monoclinic hafnium oxide [P21/c], Mg_Hf–W_Hf complex, charge +1, spin 1/2, about C1 symmetry, nucleus: O with 1 Mg at 2.01 Å and 2 Hf at 2.01 to 2.05 Å, 2.75 Å from the atom with the most spin; DD-PBE0 on HSE06 geometries (remark: this charge is never the stable one); isotropic ¹⁷O hyperfine coupling a: -5.91 MHz; axial ¹⁷O hyperfine coupling b (A∥ = a + 2b): -5.20 MHz; quadrupole coupling eQVzz/h of ¹⁷O: 0.79 MHz; net spin on the atom (in its Voronoi cell): 0.029 electrons
HfZrO4 (HZO) [Pc], F_O–Sc_Hf complex, polar orthorhombic phase, Hf and Zr in alternate (001) planes, charge +1, spin 1/2, on the O site with 2 Hf and 1 Zr at a mean 2.11 Å, about C1 symmetry, nucleus: O with 2 Zr at 2.03 to 2.27 Å and 1 Hf at 2.12 Å, 2.56 Å from the atom with the most spin; r²SCAN on HSE06 geometries (remark: a lower, rearranged state exists; in a test radical the isotropic part was over 25% off the all-electron value); isotropic ¹⁷O hyperfine coupling a: -20.3 MHz; axial ¹⁷O hyperfine coupling b (A∥ = a + 2b): -20.8 MHz
monoclinic zirconia, C_O–Hf_Zr complex, charge +3, spin 1/2, on the O site with 3 Zr at a mean 2.09 Å, about C1 symmetry, nucleus: O with 3 Zr at 2.14 to 2.20 Å and 1 Hf at 2.30 Å, 2.54 Å from the atom with the most spin; PBEsol on HSE06 geometries; isotropic ¹⁷O hyperfine coupling a: -11.1 MHz; axial ¹⁷O hyperfine coupling b (A∥ = a + 2b): -3.07 MHz; quadrupole coupling eQVzz/h of ¹⁷O: -0.99 MHz; net spin on the atom (in its Voronoi cell): 0.025 electrons
alpha-quartz silica, Hf_Si–Na_i complex, charge 0, spin 1/2, about C1 symmetry, nucleus: O with 1 Si at 1.58 Å, 1 Hf at 2.01 Å and 1 Na at 2.12 Å, 2.01 Å from the atom with the most spin; PBEsol on HSE06 geometries (remark: this charge is never the stable one); isotropic ¹⁷O hyperfine coupling a: -47.7 MHz; axial ¹⁷O hyperfine coupling b (A∥ = a + 2b): -2.07 MHz; quadrupole coupling eQVzz/h of ¹⁷O: -3.30 MHz; net spin on the atom (in its Voronoi cell): 0.046 electrons
corundum (alumina), point defect S_O, charge +1, spin 1/2, about C2 symmetry, nucleus: O with 4 Al at 1.84 to 2.06 Å, 2.74 Å from the atom with the most spin, mean of 2 alike; HSE06 (remark: this charge is never the stable one); isotropic ¹⁷O hyperfine coupling a: -3.24 MHz; axial ¹⁷O hyperfine coupling b (A∥ = a + 2b): -2.33 MHz; quadrupole coupling eQVzz/h of ¹⁷O: 2.50 MHz; field-gradient asymmetry η: 0.50; net spin on the atom (in its Voronoi cell): 0.011 electrons; net p spin on the atom (in its PAW sphere): 0.009 electrons
rutile SnO2 [P42/mnm], N on O's site next to Zn on Sn's site, charge -2, spin 1/2, about C2v symmetry, nucleus: O with 3 Sn at 2.03 to 2.08 Å, 3.23 Å from the atom with the most spin, mean of 2 alike; HSE06; isotropic ¹⁷O hyperfine coupling a: 2.72 MHz; axial ¹⁷O hyperfine coupling b (A∥ = a + 2b): 0.29 MHz; quadrupole coupling eQVzz/h of ¹⁷O: 6.34 MHz; field-gradient asymmetry η: 0.12; net spin on the atom (in its Voronoi cell): -0.003 electrons; net p spin on the atom (in its PAW sphere): -0.002 electrons
tetragonal ZrSiO4 (zirconium silicate) [I41/amd], F_O–Va_O complex, charge -2, spin 1/2, about Cs symmetry, nucleus: O with 1 Si at 1.62 Å and 2 Zr at 2.13 to 2.26 Å, 3.88 Å from the atom with the most spin, mean of 2 alike; r²SCAN on HSE06 geometries (remark: in a test radical the isotropic part was over 25% off the all-electron value); isotropic ¹⁷O hyperfine coupling a: -11.0 MHz; axial ¹⁷O hyperfine coupling b (A∥ = a + 2b): -1.54 MHz
Si2N2O [Cmc21], Ni on Si's site, charge 0, spin 2, about C1 symmetry, nucleus: O with 1 Si at 1.60 Å and 1 Ni at 1.77 Å, 1.77 Å from the atom with the most spin; HSE06; isotropic ¹⁷O hyperfine coupling a: -19.1 MHz; axial ¹⁷O hyperfine coupling b (A∥ = a + 2b): -3.96 MHz; quadrupole coupling eQVzz/h of ¹⁷O: -3.91 MHz; field-gradient asymmetry η: 0.25; net spin on the atom (in its Voronoi cell): 0.218 electrons; net s spin on the atom (in its PAW sphere): 0.010 electrons
cubic yttrium oxide, F_O–N_O complex, charge +1, spin 1/2, about C1 symmetry, nucleus: O with 4 Y at 2.21 to 2.34 Å, 4.64 Å from the atom with the most spin; DD-PBE0 on HSE06 geometries; isotropic ¹⁷O hyperfine coupling a: -5.69 MHz; axial ¹⁷O hyperfine coupling b (A∥ = a + 2b): -2.34 MHz; quadrupole coupling eQVzz/h of ¹⁷O: -0.72 MHz; net spin on the atom (in its Voronoi cell): 0.013 electrons
rutile titanium dioxide, point defect Mo_Ti, charge 0, spin 1, about C2h symmetry, nucleus: O with 2 Ti at 1.96 to 2.00 Å and 1 Mo at 1.97 Å, 1.97 Å from the atom with the most spin, mean of 2 alike; HSE06; isotropic ¹⁷O hyperfine coupling a: 2.42 MHz; axial ¹⁷O hyperfine coupling b (A∥ = a + 2b): -3.46 MHz; quadrupole coupling eQVzz/h of ¹⁷O: -1.33 MHz; field-gradient asymmetry η: 0.59; net spin on the atom (in its Voronoi cell): 0.033 electrons; net s spin on the atom (in its PAW sphere): -0.001 electrons
cubic MgO (magnesium oxide) [Fm-3m], point defect Hg_Mg, charge +1, spin 1/2, about D4h symmetry, nucleus: O with 5 Mg at 2.09 to 2.17 Å and 1 Hg at 2.17 Å, 2.17 Å from the atom with the most spin, mean of 4 alike; HSE06; isotropic ¹⁷O hyperfine coupling a: -37.3 MHz; axial ¹⁷O hyperfine coupling b (A∥ = a + 2b): -31.6 MHz; quadrupole coupling eQVzz/h of ¹⁷O: -5.87 MHz; field-gradient asymmetry η: 0.00; net spin on the atom (in its Voronoi cell): 0.184 electrons; net s spin on the atom (in its PAW sphere): 0.006 electrons
tetragonal strontium titanate [I4/mcm], point defect Os_Ti, charge +1, spin 3/2, about C1 symmetry, nucleus: O with 1 Os at 1.93 Å, 1 Ti at 2.06 Å and 2 Sr at 2.73 to 2.75 Å, 1.93 Å from the atom with the most spin; r²SCAN on HSE06 geometries (remark: some of the distortion may be the host's own; in a test radical the isotropic part was over 25% off the all-electron value); isotropic ¹⁷O hyperfine coupling a: -6.65 MHz; axial ¹⁷O hyperfine coupling b (A∥ = a + 2b): 4.22 MHz
beta-gallium oxide [C2/m], Ca_Ga–Fe_Ga complex, charge -1, spin 5/2, on the Ga site with 6 O at a mean 2.00 Å and the Ga site with 6 O at a mean 2.00 Å, about C1 symmetry, nucleus: O with 3 Ga at 1.85 to 2.11 Å and 1 Fe at 2.08 Å, 2.08 Å from the atom with the most spin; PBEsol on HSE06 geometries; isotropic ¹⁷O hyperfine coupling a: -9.89 MHz; axial ¹⁷O hyperfine coupling b (A∥ = a + 2b): -3.06 MHz; quadrupole coupling eQVzz/h of ¹⁷O: -2.82 MHz; net spin on the atom (in its Voronoi cell): 0.097 electrons
wurtzite ZnO [P63mc], Tc on Zn's site, charge +1, spin 2, about Cs symmetry, nucleus: O with 3 Zn at 1.95 to 2.03 Å and 1 Tc at 2.05 Å, 2.05 Å from the atom with the most spin, mean of 2 alike; r²SCAN on HSE06 geometries (remark: in a test radical the isotropic part was over 25% off the all-electron value); isotropic ¹⁷O hyperfine coupling a: -12.2 MHz; axial ¹⁷O hyperfine coupling b (A∥ = a + 2b): 1.22 MHz
rutile germanium dioxide [P42/mnm], Al_Ge–Al_Ge complex, charge 0, spin 1, about Cs symmetry, nucleus: O with 2 Ge at 1.88 Å and 1 Al at 1.89 Å, 2.65 Å from the atom with the most spin, mean of 2 alike; DD-PBE0 on HSE06 geometries; isotropic ¹⁷O hyperfine coupling a: -4.10 MHz; axial ¹⁷O hyperfine coupling b (A∥ = a + 2b): -3.35 MHz; quadrupole coupling eQVzz/h of ¹⁷O: 6.68 MHz; net spin on the atom (in its Voronoi cell): 0.048 electrons
HfSiO4 [I41/amd], Zn on Hf's site, charge -1, spin 1/2, about Cs symmetry, nucleus: O with 1 Si at 1.63 Å and 2 Hf at 2.12 to 2.30 Å, 2.64 Å from the atom with the most spin, mean of 2 alike; PBEsol on HSE06 geometries (remark: this charge is never the stable one); isotropic ¹⁷O hyperfine coupling a: -3.80 MHz; axial ¹⁷O hyperfine coupling b (A∥ = a + 2b): -8.55 MHz; quadrupole coupling eQVzz/h of ¹⁷O: -2.38 MHz; net spin on the atom (in its Voronoi cell): 0.053 electrons